{"compound": "pyrochlore Y₂V₂O₇", "system": "bands: r2scan", "method": "r²SCAN", "frontier d-band width W [eV]": 1.32, "largest hopping integral in the frontier d bands [eV]": 0.194, "energy spread of the frontier d-orbital levels [eV]": 0.29}
{"compound": "HfZr₂N₄", "space_group": "I-42d, #122", "method": "r²SCAN", "ΔEf [eV per atom]": -1.8}
{"compound": "Ho₂LuRu₂Si₃", "space_group": "Cmcm, #63", "method": "r²SCAN", "mean formation energy of a set of vacancies [eV]": 2.57}
{"compound": "Cs₂MgSiS₄", "space_group": "C2, #5", "method": "HSE06", "calculated VBM–CBM gap [eV]": 4.3}
{"compound": "La₂Ta₃Nb₃O₁₈", "space_group": "P-6, #174", "method": "r²SCAN", "ΔEf [eV per atom]": -2.9}
{"compound": "La2Al9", "space_group": "Cmcm", "method": "r²SCAN", "spin polarization P of the electric current (P < 0 for minority spin) [%]": 0.00, "lowest Drude plasma frequency in any crystal direction [eV]": 3.03, "ħω_p (largest principal component) [eV]": 4.10, "ρ0λ [10⁻¹⁶ Ω m²]": 18.8, "resistivity–mean free path product along the most favorable axis [10⁻¹⁶ Ω m²]": 16.1, "resistivity–mean free path product along the least favorable axis [10⁻¹⁶ Ω m²]": 26.2}
{"compound": "B1 SrS", "method": "r2SCAN+rVV10", "crystallographic density Dx [g/cm^3]": 3.65, "energy relative to competing phases [meV/atom]": -387, "E_coh [eV per atom]": 4.99, "measured": "density 3.7 g/cm³ (cubic, 288 K), cohesive energy 4.65 eV per atom (from formation heats)"}
{"compound": "Sr₂Bi₂O₂S₃", "space_group": "C2/m, #12", "method": "r²SCAN", "net spin moment [μB per atom]": 0.0}
{"compound": "NaMnW2O8", "space_group": "P-1", "method": "r²SCAN", "net spin moment [μB per atom]": 0.0}
{"compound": "Zr₄Ti₃Ge₂C₆", "space_group": "P6₃/mmc, #194", "method": "PBEsol", "ΔEf [eV per atom]": -0.8}
{"compound": "MgAl₃SnN₅", "space_group": "C222₁, #20", "system": "(061) surface", "method": "r²SCAN", "surface energy [J m⁻²]": 2.3}
{"compound": "ScAsS", "space_group": "P4/nmm", "method": "r²SCAN", "V/N [Å³ per atom]": 18}